According to HSE06 on r2SCAN geometries, an O atom (bonded to 2 Ga and 1 Zn; to 2 Ga and 2 Zn without the defect; 2.63 Å from the defect) at an O vacancy (charge +2; the missing O was bonded to 2 In and 1 Ga; nearest metals In at 2.0 Å, Ga at 2.1 Å, In at 2.7 Å, Zn at 3.1 Å and Ga at 3.1 Å) in amorphous In-Ga-Zn oxide (In:Ga:Zn = 4:1:1) (remark: such values missed their lab check; a learned potential made the glass) has an electric quadrupole coupling constant C_Q of the O-17 nucleus of -5.29 MHz.
At the HSE06 on r2SCAN geometries level, an O atom (bonded to 2 In and 2 Zn; 2.97 Å from the defect) at interstitial H (charge -1; as H on metal; nearest metals In at 1.8 Å, Zn at 2.2 Å, Zn at 2.5 Å, In at 2.7 Å and In at 3.0 Å) in amorphous InZnO_x (In/Zn = 2/1) (remark: such values missed their lab check; a learned potential made the glass; usually not the lowest form at this charge; includes a lasting rearrangement of the glass) shows an electric quadrupole coupling constant C_Q of the O-17 nucleus of 1.30 MHz.
According to HSE06 on r2SCAN geometries, an O atom (bonded to 4 In; 2.84 Å from the defect) at an O vacancy with one H 3.1 Å away (charge -1; as H on metal; the missing O was bonded to 4 In; the metals nearest to the vacant site are In at 1.7 Å, In at 1.9 Å, In at 2.2 Å, In at 3.1 Å and In at 3.7 Å) in non-crystalline In–Ga–Zn oxide with [In]:[Ga]:[Zn] = 10:1:1 (remark: such values missed their lab check; a learned potential made the glass; it may ionize in a larger cell; metals trap two of the electrons, and in HSE06 such forms are almost never as stable as charge +1) has an electric quadrupole coupling constant C_Q of the O-17 nucleus of -1.48 MHz.
According to LAK on r2SCAN geometries, an O atom (bonded to 2 Ga and 1 Zn; 3.88 Å from the defect) at interstitial H (charge -1; as a hydroxyl; nearest metals Ga at 2.3 Å, In at 2.7 Å, In at 2.8 Å, In at 3.1 Å and Ga at 3.2 Å) in non-crystalline In–Ga–Zn oxide with [In]:[Ga]:[Zn] = 2:3:1 (remark: such values missed their lab check; a learned potential made the glass; it may ionize in a larger cell; metals trap two of the electrons, and in HSE06 such forms are almost never as stable as charge +1) has an electric quadrupole coupling constant C_Q of the O-17 nucleus of 5.02 MHz.
According to HSE06 on r2SCAN geometries, an O atom (bonded to 2 In and 2 Zn; 3.58 Å from the defect) at an O vacancy (charge +2; the missing O was bonded to 2 In and 2 Zn; nearest metals Zn at 2.2 Å, Zn at 2.2 Å, Ga at 2.7 Å, In at 2.8 Å and In at 2.9 Å) in non-crystalline In–Ga–Zn oxide with [In]:[Ga]:[Zn] = 1:1:4 (remark: such values missed their lab check; a learned potential made the glass) has an electric quadrupole coupling constant C_Q of the O-17 nucleus of 1.93 MHz.
According to HSE06 on r2SCAN geometries, an O atom (bonded to 1 In, 1 Ga and 2 Zn; to 1 Ga and 2 Zn without the defect; 3.76 Å from the defect) at an O vacancy holding one H (charge -1; as H on metal; the missing O was bonded to 1 In, 1 Ga and 2 Zn; nearest metals Ga at 1.8 Å, Zn at 1.8 Å, In at 2.4 Å, Zn at 2.4 Å and Ga at 2.6 Å) in non-crystalline In–Ga–Zn oxide with [In]:[Ga]:[Zn] = 3:2:1 (remark: such values missed their lab check; a learned potential made the glass; it may ionize in a larger cell; metals trap two of the electrons, and in HSE06 such forms are almost never as stable as charge +1) has an electric quadrupole coupling constant C_Q of the O-17 nucleus of 4.15 MHz.
At the DFT-r2SCAN level, an O atom (neighbours Ga at 1.86 Å (which has 4 O), Zn at 1.93 Å (4 O), Ga at 1.96 Å (5 O); 3.63 Å from the defect) at an O vacancy holding one H (charge -1; as H on metal; the missing O was bonded to 2 Ga and 1 Zn; nearest metals Ga at 1.2 Å, Ga at 1.7 Å, Zn at 2.7 Å, Ga at 3.5 Å and Zn at 3.6 Å) in amorphous GaZnO_x (Ga/Zn = 1/1) (remark: such values missed their lab check; a learned potential made the glass; metals trap two of the electrons) shows an electric quadrupole coupling constant C_Q of the O-17 nucleus of 5.86 MHz and a ηQ of 0.33.
According to HSE06 on r2SCAN geometries, an O atom (bonded to 1 In and 2 Zn; 2.73 Å from the defect) at interstitial H (charge -1; as H on metal; nearest metals Zn at 1.6 Å, Zn at 1.7 Å, Zn at 2.7 Å, In at 2.9 Å and Zn at 3.2 Å) in amorphous InZnO_x (In/Zn = 1/3) (remark: such values missed their lab check; a learned potential made the glass; usually not the lowest form at this charge; includes a lasting rearrangement of the glass) has an electric quadrupole coupling constant C_Q of the O-17 nucleus of -3.52 MHz.
According to LAK on r2SCAN geometries, an O atom (bonded to 3 In and 1 Zn; 3.37 Å from the defect) at an O vacancy (charge 0; the missing O was bonded to 1 In and 2 Zn; nearest metals Zn at 1.7 Å, Zn at 1.8 Å, In at 1.8 Å, In at 3.2 Å and Ga at 3.5 Å) in non-crystalline In–Ga–Zn oxide with [In]:[Ga]:[Zn] = 3:1:2 (remark: such values missed their lab check; a learned potential made the glass) has an electric quadrupole coupling constant C_Q of the O-17 nucleus of 1.71 MHz.
According to DFT-r2SCAN, an O atom (bonded to 3 Ga; 3.02 Å from the defect) at an O vacancy (charge 0; the missing O was bonded to 3 Ga; nearest metals Ga at 1.4 Å, Ga at 1.6 Å, Ga at 2.8 Å, Ga at 3.2 Å and Ga at 3.4 Å) in amorphous InGaO_x (In/Ga = 1/5) (remark: such values missed their lab check; a learned potential made the glass) has an electric quadrupole coupling constant C_Q of the O-17 nucleus of 4.88 MHz and a ηQ of 0.18.
According to LAK on r2SCAN geometries, an O atom (bonded to 1 Ga and 3 Zn; 2.81 Å from the defect) at an O vacancy holding two H (charge 0; as two H on metals; the missing O was bonded to 4 Zn; nearest metals Zn at 2.0 Å, Zn at 2.1 Å, Zn at 2.4 Å, Zn at 2.8 Å and Zn at 2.9 Å) in amorphous GaZnO_x (Ga/Zn = 1/5) (remark: such values missed their lab check; a learned potential made the glass; includes a lasting rearrangement of the glass) has an electric quadrupole coupling constant C_Q of the O-17 nucleus of 3.82 MHz.
At the LAK on r2SCAN geometries level, an O atom (bonded to 1 In, 1 Ga and 2 Zn; 3.90 Å from the defect) at an O vacancy (charge 0; the missing O was bonded to 1 In, 1 Ga and 1 Zn; nearest metals Ga at 1.5 Å, In at 1.8 Å, Zn at 2.5 Å, Ga at 3.3 Å and Ga at 3.5 Å) in amorphous In-Ga-Zn oxide (In:Ga:Zn = 1:4:1) (remark: such values missed their lab check; a learned potential made the glass) shows an electric quadrupole coupling constant C_Q of the O-17 nucleus of -2.39 MHz.
According to LAK on r2SCAN geometries, an O atom (bonded to 1 In and 2 Zn; 2.89 Å from the defect) at interstitial H (charge +1; as a hydroxyl; nearest metals In at 2.5 Å, In at 2.6 Å, In at 2.7 Å, Ga at 2.7 Å and Zn at 3.0 Å) in non-crystalline In–Ga–Zn oxide with [In]:[Ga]:[Zn] = 5:1:6 (remark: such values missed their lab check; a learned potential made the glass) has an electric quadrupole coupling constant C_Q of the O-17 nucleus of 4.23 MHz.
At the LAK on r2SCAN geometries level, an O atom (bonded to 2 In and 1 Ga; 3.22 Å from the defect) at interstitial H (charge +1; as a hydroxyl; nearest metals In at 2.4 Å, In at 2.6 Å, In at 2.6 Å, In at 2.8 Å and In at 2.9 Å) in amorphous InGaO_x (In/Ga = 3/1) (remark: such values missed their lab check; a learned potential made the glass) shows an electric quadrupole coupling constant C_Q of the O-17 nucleus of 4.58 MHz.
According to LAK on r2SCAN geometries, an O atom (bonded to 2 In and 1 Ga at 1.81 to 2.23 Å) in amorphous InGaO_x (In/Ga = 1/1) (defect-free quenched configuration #8) (remark: such values missed their lab check; a learned potential made the glass) has an electric quadrupole coupling constant C_Q of the O-17 nucleus of 3.79 MHz.
According to DFT-r2SCAN, an O atom (bonded to 2 In, 1 Ga and 1 Zn; 3.74 Å from the defect) at interstitial H (charge -1; as H on metal; nearest metals Zn at 1.7 Å, In at 1.8 Å, Zn at 2.8 Å, Ga at 3.1 Å and In at 3.2 Å) in non-crystalline In–Ga–Zn oxide with [In]:[Ga]:[Zn] = 3:1:1 (remark: such values missed their lab check; a learned potential made the glass; usually not the lowest form at this charge) has an electric quadrupole coupling constant C_Q of the O-17 nucleus of 4.21 MHz and a ηQ of 0.53.